Calculated properties

With r2SCAN+rVV10, we obtain for CaTe(100) grown on Ca$_{3}$SnO(100) a work of separation of 0.649 J/m2, a shortest interatomic distance across the interface of 2.22 Å and a dipole potential step across the interface of 0.768 eV.